Computed values

Task: estimate the r²SCAN result for a single interstitial Ir atom in a-Zr<sub>2</sub>Al<sub>2</sub>O<sub>7</sub> (charge +3, mean over cells' lowest sites) (remark: this method missed its lab check; a learned potential made the glass).
Answer: distance from Ir to its nearest atom 2.00 Å